| Compound | Symmetry | Functional | Density of states N(E) averaged over approximately EF ± 0.2 eV [states/eV per atom] |
|---|---|---|---|
| Sc3Ru2In3 | P-62m | WC | 0.711 |